Computed values

Formula & Case & Functional & Remark & ⟨d⟩ of the stretching bonds [Å] \\
\hline
hydroxylated α-cristobalite SiO$_2$(101) (single silanols, 4.9 OH/nm²) & band of the Si-O stretch of OH bonded to Si (one mode per cell) at the reacting site after the step O-H* + RuCp2 → O-Ru(C5H5)* + CpH, 1.6 nm² cell & rev-vdW-DF2 & the product may have lower forms & 1.641 \\